Simulation summary

| formula | space group | theory | result |
|---|---|---|---|
| KFeZrSe₃ | P2₁/m | r²SCAN+rVV10 shifted to the HSE06 gap | n(589 nm) at 32° from the a axis 2.52; refractive index at 589 nm at 54° to the c axis 3.23; n (E ∥ b, λ = 589 nm) 3.39 |
| Y₆AmO₁₂ | R-3 | r²SCAN shifted to the HSE06 gap | ordinary refractive index at 589 nm 2.34; real part of the refractive index for E ∥ c at 589 nm 2.26 |